Computed values

crystal  space group  case  functional  remark  result
gaseous Rh(O)H2  -  name: dihydridooxorhodium  binary-encounter-Bethe (BEB) theory on G0W0 levels//ωB97X-D3(BJ)  not checked against measurements  total electron-impact ionization cross section at 10 eV 0.0488 Å²; total electron-impact ionization cross section at 12 eV 0.371 Å²; total electron-impact ionization cross section at 15 eV 1.33 Å²; total electron-impact ionization cross section at 20 eV 3.23 Å²; total electron-impact ionization cross section at 30 eV 5.66 Å²; total electron-impact ionization cross section at 50 eV 7.69 Å²
bare Rh(111)  -  C atom (bonded to H and 2 C, and to Rh of the surface; one of 5 alike) of intact adsorbed aniline, coverage 1.01 per nm²  PBEsol ΔSCF on r2SCAN+rVV10 geometries  not checked against measurements  core-level C 1s binding-energy shift (relative to C bonded to H and 2 C in gaseous aniline, a mean over 5 such atoms, after adding the adsorbate-free surface's work function) -0.29 eV
bare alpha-Al2O3 (1-102)  -  C atom (bonded to H and 2 C; one of 3 alike) of intact adsorbed pyridine, surface concentration Γ = 0.82 nm⁻²  PBEsol ΔSCF on r2SCAN+rVV10 geometries  not checked against measurements  core-level C 1s binding-energy shift (relative to C bonded to H and 2 C in gaseous pyridine, a mean over 3 such atoms) 0.28 eV
gallium phosphide (GaP)  -  Te(P)-V(P) associate, charge +1, spin 1/2, about C1 symmetry, nucleus: P with 4 Ga at 2.33 to 2.37 Å, 2.37 Å from the atom with the most spin  r2SCAN on HSE06 geometries  this charge is never the stable one; the isotropic part lacks core polarization  isotropic ³¹P hyperfine coupling a 115 MHz; axial ³¹P hyperfine coupling b (A∥ = a + 2b) 18.4 MHz
amorphous indium-gallium oxide (2:1 In:Ga)  -  Ga atom (bonded to 5 O; 3.58 Å from the defect) at interstitial H (charge -1; as H on metal; nearest metals In at 1.9 Å, In at 2.3 Å, Ga at 3.0 Å, Ga at 3.1 Å and In at 3.2 Å)  r²SCAN  not checked against measurements; a learned potential made the glass; usually not the lowest form at this charge; without the cell's charged background, about 0.2 eV higher per unit of positive charge; with the core hole its sign may differ  initial-state Ga 1s binding-energy shift (relative to its element's mean in the defect-free film) -0.49 eV; initial-state Ga 1s binding-energy shift (relative to the same atom without the defect) -0.15 eV
metathesis reaction InHF2 + SiH4 → InH2F + SiH3F in the gas phase  -  -  CCSD(T)//ωB97X-D3(BJ)  not checked against measurements; its basis overbinds saddles with such heavy atoms, so the barrier is probably too low  activation enthalpy at 298 K (from separated reactants, singlet path) 1.6 kJ/mol
gaseous RhMeCl2  -  name: dichloro(methyl)rhodium  binary-encounter-Bethe (BEB) theory on G0W0 levels//ωB97X-D3(BJ)  not checked against measurements; a ground state's spin is unsure  peak total electron-impact ionization cross section 15.8 Å²; electron energy at the peak of the ionization cross section 73 eV
solid Os(C14H20Si2) (C14H20Si2 has SMILES C[Si](C)(c1ccc[cH-]1)[Si](C)(C)[c-]1cccc1)  -  P21/c phase, molecular solid, 4 formula units in each primitive cell  PBE0-D4//rev-vdW-DF2  the same calculation in rev-vdW-DF2 missed its lab check on differences between like compounds  static sublimation energy (no vibrations) 108.3 kJ/mol; sublimation enthalpy at 298 K (estimated as the static energy minus 2RT) 103.3 kJ/mol; D4 dispersion part of the static sublimation energy 118.6 kJ/mol
indium phosphide (InP)  -  Mg(In)-V(P) associate, most stable configuration of each charge state  HSE06  -  transition level above the valence band top at a hydrostatic volume change of -1.5% (+2/0) 0.361 eV; transition level above the valence band top at a hydrostatic volume change of +1.5% (+2/0) 0.584 eV; transition level above the valence band top at -2% biaxial strain in the (001) plane in the most favourable orientation (+2/0) 0.226 eV; transition level above the valence band top at +2% biaxial strain in the (001) plane in the most favourable orientation (+2/0) 0.467 eV; transition level above the valence band top at -1% strain under uniaxial stress along [110] in the most favourable orientation (+2/0) 0.367 eV; transition level above the valence band top at +1% strain under uniaxial stress along [110] in the most favourable orientation (+2/0) 0.473 eV
zinc-blende InAs  F-43m  Pb on In's site, charge +1, no free-carrier scattering  r2SCAN + T-matrix and Boltzmann transport  this method missed its lab check on dopants that give free carriers; the defect's scattering is probably a little low; the host's gap nearly or wholly closes in this functional  lattice thermal conductivity at 300 K (1e17 defects/cm³) 24.2 W/(m K); lattice thermal conductivity at 300 K (1e18 defects/cm³) 24.0 W/(m K); lattice thermal conductivity at 300 K (1e19 defects/cm³) 22.6 W/(m K); lattice thermal conductivity at 300 K (1e20 defects/cm³) 16.8 W/(m K); lattice thermal conductivity at 300 K (1e21 defects/cm³) 8.43 W/(m K)
a free-standing (001) film of 6 cation layers cut from monoclinic (P21/c) Hf0.5Zr0.5O2  -  Hf and Zr in alternate planes, 2×1 cell, bare, doped with 1 La for Hf and 1 F for O per 53 Å² cell, dopants in the outermost cation layer at the face with the lower vacuum level before doping  LDA on r2SCAN+rVV10 geometries  the same calculation in r2SCAN+rVV10 missed its lab check  segregation energy from the film's middle (negative if favorable) -2.176 eV per La
In2O3 in the amorphous phase  -  O atom (bonded to 3 In; 2.56 Å from the defect) at an O vacancy holding two H (charge 0; as two H on metals; the missing O was bonded to 4 In; nearest metals In at 2.1 Å, In at 2.2 Å, In at 2.4 Å, In at 2.9 Å and In at 3.9 Å)  HSE06 on r2SCAN geometries  such values missed their lab check; a learned potential made the glass  quadrupole coupling C_Q of ¹⁷O 4.71 MHz
Sb/Ni(100), single adatom at a close-packed step  -  -  transition-state theory on r2SCAN+rVV10 with RPBE's prefactor  this method missed its lab check on barriers  rate per path of descending the step by a hop (25 °C) 2.5e-10 s⁻¹; rate per path of descending the step by a hop (100 °C) 6.6e-06 s⁻¹; rate per path of descending the step by a hop (250 °C) 0.71 s⁻¹; rate per path of descending the step by a hop (400 °C) 440 s⁻¹
SiCl4* on NbSi2(10-12) (Si-terminated) with 6.5 Br per nm² pre-adsorbed  -  slab area 1.53 × 10⁻¹⁴ cm² per cell  RPBE//rev-vdW-DF2  the same calculation in rev-vdW-DF2 missed its lab check on clean surfaces; the surface itself rearranges  adsorption energy (negative if bound) 0.20 eV; change in adsorption energy from the clean surface (positive if weaker) -0.02 eV
a free-standing (100) film of 6 cation layers cut from antipolar orthorhombic (Pbca) Hf0.5Zr0.5O2  -  indexed on a 10.0 × 5.2 × 5.1 Å cell, Hf and Zr in alternate planes, with 1 HF taken up on each face per 27 Å² cell  r2SCAN+rVV10  not checked against measurements; sensitive to the arrangement of H; the k-mesh can miss a band edge  ionisation energy (mean of both faces) 8.09 eV; electron affinity (mean of both faces) 3.61 eV; computed band gap (counting any surface states) 4.5 eV
clean (100) surface of germanium with p(2×2) ordering of buckled dimers  -  surface Ge atom (bonded to 3 Ge, and to N of the adsorbate; 0.5 Å below the adsorbate-free surface's top heavy atom; one of 2 alike) beside the adsorbed product of the step Hf(NMe2)3* → Hf(NMe2)2* + NMe2* (earlier: Hf(NMe2)4 dissociates at its bond to NMe2), surface concentration Γ = 0.78 nm⁻²  r2SCAN ΔSCF on r2SCAN+rVV10 geometries  its lab check passed, but had no case like this; a 3p hole stands in for the 3d one; the product may have lower forms  core-level Ge 3d5/2 binding energy (from the vacuum level of the adsorbate-free surface, calibrated to one measured line) 34.02 eV; core-level Ge 3d5/2 binding-energy shift (relative to the substrate's own line) 0.22 eV; initial-state part of the Ge 3d5/2 shift (relative to the substrate's own line) 0.04 eV; final-state (screening) part of the Ge 3d5/2 shift (relative to the substrate's own line) 0.18 eV
hydroxylated monoclinic HfO2(-111), with 2.3 terminal OH and 2.3 bridging OH per nm²  -  C atom (in C4H12N2Zr; bonded to 3 H and N; one of 4 alike) of the adsorbed product of the step O-H* + O-Zr(NMe2)3* → (O)2Zr(NMe2)2* + HNMe2 (earlier: Zr(NMe2)4 binds at O-H and loses NMe2 as HNMe2), coverage 0.76 per nm²  HSE06 ΔSCF on r2SCAN+rVV10 geometries  not checked against measurements; the product may have lower forms  core-level C 1s binding-energy shift (relative to C bonded to 3 H and N in gaseous Zr(NMe2)4, a mean over 8 such atoms) -0.40 eV
hexagonal lanthanum oxide  -  N(O)-Si(La) associate, most stable configuration of each charge state  r²SCAN  its two charges lie on unlike sites or axes; not checked against measurements  transition level above valence band (0/-2) 4.06 eV; pressure coefficient of the transition level's height above the valence band (0/-2) 30 meV/GPa; pressure coefficient of the transition level's depth below the conduction band (0/-2) -28 meV/GPa
titanium disilicide (TiSi2)  Fddd, #70  unsupported (010) film with a thickness of 1.24 nm, made, 18-atomic-layer slab, a shortest and c longest, Si termination on both sides, each cut 0.72 Å above the next Ti plane, ordered F overlayer adsorbed on the top side at a coverage of 4.9 atoms nm⁻², T = 300 K, I ∥ [100]  RPBE on rescaled r2SCAN geometries  not checked against measurements  ballistic conductance per width 6.99 G₀/nm; ballistic conductance per cross-sectional area 0.434 ×10¹⁵ S/m²; ratio to the bulk's ballistic conductance per area 0.657; ratio to the bulk's conductivity (at the same constant relaxation time) 0.428; ratio to the clean film's ballistic conductance (along the same crystal direction) 0.758
zinc-blende ZnSe  F-43m  Li on Zn's site next to N on Se's site, in its lowest form at each charge  HSE06  not checked against measurements  lowest principal value of the elastic dipole (positive if it expands the crystal) (charge -1, Fermi level at the valence band top) -8.5 eV; middle principal value of the elastic dipole (positive if it expands the crystal) (charge -1, Fermi level at the valence band top) -8.5 eV; highest principal value of the elastic dipole (positive if it expands the crystal) (charge -1, Fermi level at the valence band top) -6.1 eV
rutile germanium dioxide  P4_2/mnm, #136  Cr(Ge), charge +1, spin 1/2, about D2h symmetry, nucleus: O with 3 Ge at 1.88 to 1.90 Å, 3.44 Å from the atom with the most spin, mean of 4 alike  r2SCAN on HSE06 geometries  -  quadrupole coupling eQVzz/h of ¹⁷O 7.87 MHz; net spin on the atom (in its Voronoi cell) 0.001 electrons
bare Ir(111)  -  band of the symmetric C-H stretch of CH3 bonded to Si (3 modes per cell) at the reacting site before the step Cl* + SiMe3* → SiMe3Cl (earlier: SiMe3Cl dissociates at its bond to Cl), 1.0 nm² cell  PBEsol  not checked against measurements  infrared intensity (per cell, field normal to the surface) 0.1 km/mol
amorphous SiO2 with 1.4 × 10¹⁴ free OH groups/cm²  -  etch step (*O)2SiF2 + HCl(g) → (*O)SiClF2 + *OH (HCl breaking the Si-O back bond; once the site has reacted with 1 HF), Si center, neighbors before reaction F (1.58 Å), F (1.58 Å), O (1.59 Å) and O (1.61 Å), scission of the 1.59 Å bond, 1.45 nm² cell  transition-state theory on r2SCAN+rVV10  this method missed its lab check on barriers; one patch of a glass that a learned potential made; one site of one small amorphous model; the surface is metastable, as it has a lower form  log10 of the rate of crossing the barrier in s⁻¹ (from the gas at 1 Torr, per free site, 25 °C) -16.2; log10 of the rate of crossing the barrier in s⁻¹ (from the gas at 1 Torr, per free site, 250 °C) -8.6; log10 of the rate of crossing the barrier in s⁻¹ (from the gas at 1 Torr, per free site, 600 °C) -4.5; log10 of the rate constant of crossing the barrier in s⁻¹ (from the adsorbed state, 25 °C) -12.3; log10 of the rate constant of crossing the barrier in s⁻¹ (from the adsorbed state, 250 °C) -2.2; log10 of the rate constant of crossing the barrier in s⁻¹ (from the adsorbed state, 600 °C) 3.1
wurtzite GaN  P63mc  P on N's site next to interstitial N, charge -1, C1 symmetry, local vibrational mode: the 2nd highest of 3 found about its light atoms, in a phonon gap  r²SCAN  -  share of the mode's kinetic energy (on the defect's N) 0.59; share of the mode's kinetic energy (on a Ga 1.98 Å from the defect's N) 0.08; share of the mode's kinetic energy (on the defect's P) 0.07; share of the mode's kinetic energy (on a Ga 2.15 Å from the defect's P) 0.03; share of the mode's kinetic energy (on a Ga 2.04 Å from the defect's N) 0.02; angle of the motion from the c axis (for the defect's N) 58 degrees